Simulation summary

formula & symmetry & system & method & remark & result \\
\hline
CdZn4S2Se3 & I-4m2 & - & PBEsol & - & calculated lowest direct bandgap 1.186 eV \\
monoclinic Mg4HgPbSe4Te2 & Cm & (010)-plane biaxial strain: +3% & r2SCAN & - & hole effective mass (harmonic mean over directions) 0.832 m0; elastic strain energy 8.051 meV/atom; average of the two in-plane principal stresses (tension taken as positive) 1.463 GPa \\
orthorhombic Pb2Ge2SSe3 & Cmmm & - & PBEsol & - & enthalpy of formation -0.32 eV/atom \\
tetragonal ZrNi2Ge3 & I4/mmm & - & PET-OMat-S (machine-learned potential) & - & Hill shear modulus 60.13 GPa; VRH-averaged elastic modulus E 156.2 GPa; second-order elastic constant C11 204.4 GPa; second-order elastic constant C12 67.93 GPa; second-order elastic constant C13 99.42 GPa; second-order elastic constant C33 235.0 GPa \\
cubic Ba6ZrO8 & Fm-3m & - & SevenNet-l3i5 (machine-learned potential) & - & enthalpy of formation -2.70 eV/atom \\
SiCP2 & P21 & - & r2SCAN & - & enthalpy of formation 0.45 eV/atom \\
rhombohedral KOsF6 & R-3 & - & r2SCAN & doubtful & electron band mass 5.84 m0 \\
trigonal AcAgSO6 & P312 & - & MACE-MPA-0 (machine-learned potential) & - & Hill shear modulus 26.81 GPa; VRH-averaged elastic modulus E 73.90 GPa; second-order elastic constant C11 151.1 GPa; second-order elastic constant C12 99.25 GPa; second-order elastic constant C13 67.16 GPa; second-order elastic constant C33 146.2 GPa \\